Simulation summary

At the HSE06@PBE level, K2Be2AsP (11-20) (P-6m2) (3.8 Å film) shows a computed smallest direct gap of 2.216 eV. At the optB88-vdW level, a vanadium-for-tungsten substitution in Mo2WS5Se (P3m1) (1 in 4) (remark: doubtful) shows a computed widest gap near the Fermi level of 0.513 eV. At the DFT (PBE) level, rock-salt CaO (110) (Fm-3m) (8.6 Å film) shows an ionization energy of 3.54 eV. According to DFT (PBE), CoPdGeSi (001) (P21) (4.7 Å film) has a work function of 4.62 eV. According to DFT (PBEsol), VAl (110) (P4/mmm) (15.1 Å film) (remark: doubtful: it includes the strain energy of another functional's geometry) has a surface energy of 2.00 J/m². At the hybrid DFT (HSE06) level, a sheet of Be2PI (R3m) (3 layers) (remark: doubtful) shows an electron affinity of 5.54 eV. According to PBE+rVV10L, fcc Tc (001) (3.9 Å film) has a computed band gap of 0.00 eV. Experimentally, bulk Tc (phase not stated) has a band gap of 0 eV (metallic, no gap). At the DFT (LDA) level, GeSi3O8 (Pmmm) shows a volume of 8.0 Å³ per atom.